First-principles data

| Crystal | Space group | Theory | net magnetization [μB per atom] |
|---|---|---|---|
| S2Zr | P6_3/mmc | r²SCAN+rVV10 | 0.0 |
| CsNO3 | R3m | r²SCAN+rVV10 | 0.0 |
| Be2MgTe3 | Cc | r²SCAN+rVV10 | 0.0 |
| HfNb5S8 | Pm | r2SCAN | 0.0 |
| CaCdP4Si2 | Pc | r2SCAN | 0.0 |
| LuMoS24Sc22Se24 | P1 | r2SCAN | 0.0 |
| CaO5Zn4 | Cmc2_1 | HSE06 | 0.0 |
| Nb3Sn2C2 | R-3m | PBEsol | 0.0 |
| Nb6Ga5Ge2Si5 | Pmma | r2SCAN | 0.0 |
| Cu11Mg4SbSn4Te20 | I-42m | r²SCAN+rVV10 | 0.0 |
| CdTe4Tl2 | I-4 | r²SCAN+rVV10 | 0.0 |
| N5ORb5Ti3 | Ima2 | r²SCANh | 0.0 |
| CaNiZn2 | Cmcm | r2SCAN | 0.0 |
| Ba3InIrO3 | P4/nmm | r2SCAN | 0.0 |
| Sc3InS6 | R3 | HSE06 | 0.0 |
| MnTi2O6 | P42/mnm | r²SCAN+U | 0.0 |
| AlCd2LiS6Zn2 | P2_1 | r²SCAN+rVV10 | 0.0 |
| Cs3Sr2Ta3O10 | I4/mmm | r²SCAN+rVV10 | 0.0 |
| KYPd6Se8 | Pm-3 | r2SCAN | 0.0 |
| MgO8TiV2 | C2/m | HSE06 | 0.0 |
| Cd3S2Te | P3m1 | r²SCAN+rVV10 | 0.0 |
| BeI4Sr | P2_1/c | r²SCAN+rVV10 | 0.0 |
| Sc5Zr3N8 | R-3m | r²SCAN+rVV10 | 0.0 |
| CNb3Si3W2 | P4/mmm | r²SCAN+rVV10 | 0.0 |
| Be2GaGeN5Si | C222_1 | r2SCAN | 0.0 |
| Ba16O17 | I4/mmm | r2SCAN | 0.0 |
| Cu4SSeTe2 | I-42m | r²SCAN+rVV10 | 0.0 |
| KInHfTeSe6 | P312 | r²SCAN+rVV10 | 0.0 |
| Mg2TiSnO6 | R-3 | r2SCAN | 0.0 |
| In2Pd11Ti7 | P4/mmm | r2SCAN | 0.0 |
| Be4HgTe5 | I-4m2 | r2SCAN | 0.0 |
| Cu9Al7Te16 | P-4 | r2SCAN | 0.0 |